Simulation summary

Compound, Case, Method, Remark, Result
clean TiN(100) surface, "reaction [C6H6N]* + SiH3(NSi2H6) → NSi2H6* + [C6H6N]SiH3* at a full inhibitor layer of aniline (bound by aniline → C6H6N* + ½ H2; 4.5 per nm²), less one molecule per cell,, surface cell area 1.78 nm²", optB88-vdW//r²SCAN+rVV10, not checked against measurements; an unconfirmed saddle, transition-state energy (relative to the separated reactants) 0.65 eV; activation barrier (from the adsorbed state) 1.79 eV
"amorphous MoO3 with 4.1 OH per nm² (a model of molybdenum's native oxide), carrying the product of O-H* + Ru(acac)3 → O-Ru(acac)2* + Hacac", "H2 adsorbed, 10 Pa gas pressure, 1.46 nm² cell", transition-state theory on rev-vdW-DF2//r²SCAN+rVV10, not checked against measurements; one patch of a glass that a learned potential made; the precursor's own reaction is doubtful, "log10 of the equilibrium fractional coverage by the intact molecule, ignoring reactions (250 °C) -7.3"
"amorphous HfO2 with 6.7 OH per nm², carrying the product of O-H* + Ru(cymene)(chd) → O-Ru(cymene)(chd·H)*", "reaction Ru(cymene)(chd·H)* + H2 → RuH(cymene)* + chd·H2, 1.19 nm² cell", optB88-vdW//r²SCAN+rVV10, not checked against measurements; a lower path may exist; an unconfirmed saddle; one patch of a glass that a learned potential made, activation barrier (from the adsorbed state) 1.25 eV; transition-state energy (relative to the separated reactants) 1.09 eV
clean copper (111) surface, "reaction Ru(tmm)(CO)3 → Ru(CO)3* + tmm* (Ru(tmm)(CO)3 = tricarbonyl(trimethylenemethane)ruthenium) at a full inhibitor layer of p-toluidine (bound by toluidine → C7H8N* + ½ H2; 4.0 per nm²), less one molecule per cell,, 10 Pa gas pressure, 1.48 nm² cell", transition-state theory on r²SCAN+rVV10, "not checked against measurements; from a constrained structure, not a true saddle; the inhibitors move aside, over an unknown barrier; the top may be a constrained point on the way into the layer; with estimated vibrations", log10 of the prefactor of the reaction from the adsorbed state in s⁻¹ (250 °C) 13.3; log10 of the rate constant of the reaction from the adsorbed state in s⁻¹ (250 °C) 7.3
non-crystalline Si₃N₄ with 4.3 surface NH₂ and 4.3 surface NH per square nanometer, "reaction N-H* + MoO2Cl2 → N-MoO2Cl* + HCl at a full inhibitor layer of octylphosphonic acid (bound by OctPO3H2 + NH2* → PC8H18O3* + NH3; 4.3 per nm²), less one molecule per cell,, surface cell area 1.16 nm²", r²SCAN+rVV10, an unconfirmed saddle; one patch of a glass that a learned potential made; the reference layer relaxed to a lower form; the slab has a lower form, reacting Mo-N distance at the transition state 2.03 Å; reacting N-H distance at the transition state 2.37 Å; reacting Mo-Cl distance at the transition state 3.90 Å; reacting H-Cl distance at the transition state 1.29 Å
"methylated amorphous SiO2 (a model of SiOCH), with 2.8 Si-CH3 and 1.4 OH per nm²", "reaction CoCp(CO)2 → Co(C5H5)(CO)* + CO (CoCp(CO)2 = dicarbonyl(cyclopentadienyl)cobalt) at a full inhibitor layer of acetic acid (bound by AcOH + OH* → C2H3O2* + H2O; 0.7 per nm²), 1.45 nm² cell, gas at 10 Pa", transition-state theory on rev-vdW-DF2//r²SCAN+rVV10, not checked against measurements; one patch of a glass that a learned potential made; the slab may have a lower form; with estimated vibrations, "log10 of the net rate per site in s⁻¹, ignoring competing reactions (150 °C) -20.0; log10 of the net rate per site in s⁻¹, ignoring competing reactions (250 °C) -16.3; log10 of the net rate per site in s⁻¹, ignoring competing reactions (350 °C) -13.8"
(2×1)-O/Mo(110) with 1/2 ML of O at 3-fold sites, "reaction Ru(EtCp)2 → C14H17Ru* + H* (by C-H scission, with the H going to the surface's O; Ru(EtCp)2 = bis(ethylcyclopentadienyl)ruthenium), surface cell area 1.12 nm²", rev-vdW-DF2//r²SCAN+rVV10, r2SCAN+rVV10 missed its lab check on barriers; crowded by its periodic images, activation barrier (from the adsorbed state) 0.54 eV; transition-state energy (relative to the separated reactants) -0.39 eV
clean tungsten (110) surface, "reaction [C2H6N]* + Hf(MeCp)2Me2 → Me* + [C2H6N]Hf(MeCp)2Me (Hf(MeCp)2Me2 = dimethylbis(methylcyclopentadienyl)hafnium) at a full inhibitor layer of bis(dimethylamino)dimethylsilane (bound by SiMe2(NMe2)2 → SiC4H12N* + C2H6N*; 1.3 per nm²), 10 Pa gas pressure, 1.48 nm² cell", transition-state theory on rev-vdW-DF2//r²SCAN+rVV10, "not checked against measurements; from a constrained structure, not a true saddle; with estimated vibrations", log10 of the rate constant of the reaction from the adsorbed state in s⁻¹ (250 °C) -13.8
"H-terminated Si(100)-(2×1), one H per surface dimer atom", "reaction NiCp2 → NiC10H10* (in which the surface's Si-Si bond parts; NiCp2 = bis(cyclopentadienyl)nickel), surface cell area 1.18 nm²", rev-vdW-DF2//r²SCAN+rVV10, not checked against measurements, reaction energy (from the separated reactants to the adsorbed products) -1.09 eV
clean ruthenium (0001) surface, "reaction Ru(tmm)(CO)3 → Ru(tmm)(CO)2* + CO* (Ru(tmm)(CO)3 = tricarbonyl(trimethylenemethane)ruthenium) at a full inhibitor layer of benzenethiol (bound by PhSH → C6H5S* + ½ H2; 1.9 per nm²), less one molecule per cell,, 10 Pa gas pressure, 1.57 nm² cell", transition-state theory on r²SCAN+rVV10, "not checked against measurements; an unconfirmed saddle; the inhibitors move aside, over an unknown barrier; the product can fall back, so it assumes a further step that takes 1 s; with estimated vibrations", "log10 of the net rate per site in s⁻¹, ignoring competing reactions (150 °C) 1.4; log10 of the net rate per site in s⁻¹, ignoring competing reactions (250 °C) 1.1; log10 of the net rate per site in s⁻¹, ignoring competing reactions (350 °C) 1.0"
"native oxide of Co metal (wurtzite CoO(0001) model, 5.7 bridging OH groups per nm²)", "reaction O-[C6H11]* + MoCl5 → O-MoCl4* + [C6H11]Cl* at a full inhibitor layer of 3-hexyne (bound by hexyne + H* → C6H11*; 2.8 per nm²), less one molecule per cell,, surface cell area 1.40 nm²", optB88-vdW//r²SCAN+rVV10, not checked against measurements; other bonds change too; this method nearly closes the oxide's gap, reaction energy (from the separated reactants to the adsorbed products) -2.87 eV
amorphous Al₂O₃ with 7.2×10¹⁴ OH/cm², "reaction O-H* + MoO2Cl2 → O-MoO2Cl* + HCl at a full inhibitor layer of butylsilane (bound by SiH3(nBu) + H* → SiC4H11* + H2; 2.7 per nm²), surface cell area 1.11 nm²", rev-vdW-DF2//r²SCAN+rVV10, not checked against measurements; one patch of a glass that a learned potential made; the slab has a lower form, transition-state energy (relative to the separated reactants) -0.24 eV; activation barrier (from the adsorbed state) 0.38 eV; reaction energy (from the separated reactants to the adsorbed products) -0.55 eV; reaction energy (from the separated reactants to the separated products) -0.21 eV
"hydroxylated hexagonal La2O3(0001), with 10.0 OH per nm²", "reaction Ru(tmm)(CO)3 → RuC7H6O3* (in which the surface's O-H bond parts; Ru(tmm)(CO)3 = tricarbonyl(trimethylenemethane)ruthenium) at a full inhibitor layer of butanethiol (bound by BuSH + OH* → C4H9S* + H2O; 5.8 per nm²), less one molecule per cell,, 1.20 nm² cell, gas at 10 Pa", transition-state theory on rev-vdW-DF2//r²SCAN+rVV10, "not checked against measurements; a higher saddle may lie on the way; an unconfirmed saddle; other bonds change too; the product can fall back, so it assumes a further step that takes 1 s; the slab has a lower form; the surface has many forms, and lower ones may exist; with estimated vibrations", "log10 of the net rate per site in s⁻¹, ignoring competing reactions (150 °C) -35.9; log10 of the net rate per site in s⁻¹, ignoring competing reactions (250 °C) -31.9; log10 of the net rate per site in s⁻¹, ignoring competing reactions (350 °C) -29.2"
"hydroxylated monoclinic ZrO2(-111), with 4.5 bridging OH per nm²", "reaction Zr(NMe2)4 → Zr(NMe2)4* (between the inhibitors; Zr(NMe2)4 = tetrakis(dimethylamido)zirconium) at a full inhibitor layer of butanethiol (bound by BuSH + OH* → C4H9S* + H2O; 3.0 per nm²), less one molecule per cell,, 1.33 nm² cell, gas at 10 Pa", transition-state theory on r²SCAN+rVV10, "not checked against measurements; a lower path may exist; from a constrained structure, not a true saddle; the top may be a constrained point on the way into the layer; with estimated vibrations", log10 of the prefactor of the reaction from the adsorbed state in s⁻¹ (250 °C) 13.5; log10 of the rate constant of the reaction from the adsorbed state in s⁻¹ (250 °C) 5.9
clean C54-TiSi₂(001) surface, "reaction Hf(MeCp)2Me2 → C14H19Hf* + H* (by C-H scission; Hf(MeCp)2Me2 = dimethylbis(methylcyclopentadienyl)hafnium), surface cell area 1.57 nm²", optB88-vdW//r²SCAN+rVV10, r2SCAN+rVV10 missed its lab check on barriers; includes a rearrangement of the surface; the slab has a lower form, activation barrier (from the adsorbed state) 0.95 eV
"H-terminated Ge(100)-(2×1), one H per surface dimer atom", "reaction Ge-H* + MoO2Cl2 → Ge-MoO2Cl* + HCl, surface cell area 1.28 nm²", HSE06-D3(BJ)//r²SCAN+rVV10, not checked against measurements, reaction energy (from the separated reactants to the adsorbed products) -0.15 eV; reaction energy (from the separated reactants to the separated products) 0.10 eV; desorption energy of the gaseous product 0.25 eV
"TiN(111), with a full layer of F in the places of the next N versus methylated amorphous SiO2 (a model of SiOCH), with 2.8 Si-CH3 and 1.4 OH per nm²", "initial uptake of tricarbonyl(2,3-dimethylbutadiene)ruthenium with no inhibitor, P_prec = 10 Pa", transition-state theory on optB88-vdW//r²SCAN+rVV10 (no better than guessing on published processes), "r2SCAN+rVV10 missed its lab check on sticking probabilities; first steps on ideal surfaces, not a film's selectivity; one patch of a glass that a learned potential made; the slab may have a lower form; this approach missed its lab check on selectivity; uptake on F-covered TiN may be too high; uptake on SiOCH may be too low", log10 of the uptake rate on F-covered TiN over that on SiOCH (150 °C) -5.5